{"compound": "CsNdO₂", "space_group": "P6₃/mmc", "measured": "CsNdO2 (β-RbScO2 type, P-6m2): density = 6.28 g/cm³ (powder)", "method": "r2SCAN", "remark": "4f levels left out", "energy above hull [meV/atom]": 0.0, "density [g/cm³]": 6.34}
{"compound": "Sr2FeNbO6", "space_group": "I4/m", "method": "r2SCAN+U and HSE06", "highest polar longitudinal frequency [cm-1]": 761}
{"compound": "K2Al(SO4)F3", "space_group": "Pbcn", "method": "r2SCAN", "highest phonon frequency [cm-1]": 1279, "highest longitudinal phonon frequency at gamma [cm-1]": 1279, "mean phonon frequency [cm-1]": 402, "Debye temperature of the mean phonon frequency [K]": 771, "widest phonon gap [cm-1]": 253, "zero point energy [meV/atom]": 74.7}
{"compound": "Cu₃Ho₃Sb₄", "space_group": "I4̄3d", "method": "r2SCAN", "rms displacement along one axis at 298 K (Ho) [Å]": 0.088, "rms displacement along one axis at 298 K (Cu) [Å]": 0.087, "rms displacement along one axis at 298 K (Sb) [Å]": 0.075}
{"compound": "Al₃La₄O₁₀", "space_group": "I4/mmm", "method": "r2SCAN", "formation energy [eV/atom]": -3.52}
{"compound": "Ca3GaN3", "space_group": "Cmcm", "method": "r2SCAN", "rms displacement along one axis at 0 K (Ca) [Å]": 0.048, "rms displacement along one axis at 0 K (Ga) [Å]": 0.039, "rms displacement along one axis at 0 K (N) [Å]": 0.060}
{"compound": "Ag₂MgS₄Sn", "space_group": "P4̄2m", "method": "HSE06+SOC", "undoped Seebeck coefficient (a, 900 K) [μV/K]": -628, "undoped Seebeck coefficient (c, 900 K) [μV/K]": -674}
{"compound": "AgBiCaSr", "space_group": "F4̄3m", "method": "r2SCAN+rVV10", "mean phonon frequency [cm-1]": 89, "Debye temperature of the mean phonon frequency [K]": 171, "widest phonon gap [cm-1]": 17, "zero point energy [meV/atom]": 16.6, "isochoric specific heat at 298 K [J/(g K)]": 0.220}
{"compound": "Au₂Sc", "space_group": "I4/mmm", "method": "r2SCAN", "electron phonon coupling lambda": 0.18, "three lowest branches share of lambda [%]": 44, "superconducting temperature [K]": 0.00, "superconducting temperature anisotropic [K]": 0.00, "Sommerfeld coefficient with phonon enhancement [mJ/(K² mol of formula units)]": 2.8, "states of both spins at Fermi level [per eV per atom]": 0.33}
{"compound": "boron subarsenide (AsB₆)", "method": "r2SCAN", "electron Frohlich coupling": 0.062, "electron polaron binding [meV]": 3.0, "electron polaron mass [m_e]": 0.34, "hole Frohlich coupling": 0.078, "hole polaron binding [meV]": 3.8, "hole polaron mass [m_e]": 0.60}
{"compound": "Ba₂F₂Se₂Zn", "space_group": "P4̄m2", "method": "r2SCAN", "highest phonon frequency [cm-1]": 355, "highest longitudinal phonon frequency at gamma [cm-1]": 355, "mean phonon frequency [cm-1]": 150, "Debye temperature of the mean phonon frequency [K]": 287, "widest phonon gap [cm-1]": 0, "zero point energy [meV/atom]": 27.8}
{"compound": "melilite-type Be₂O₇SiY₂", "method": "r2SCAN", "remark": "signs depend on the cell's orientation", "ions' part of the Pockels coefficient (r41) [pm/V]": -0.26, "ions' part of the Pockels coefficient (r63) [pm/V]": -0.07}